First-principles data

formula; symmetry; functional; conduction-band effective mass [m_0]
orthorhombic Sr₄SeTe₂S; Cmmm; HISS+SOC; 0.34